DFT results

HSE gives BaIrGa2 (space group P63/mmc) a N(E) within ~0.2 eV of E_F of 0.580 states/eV per atom.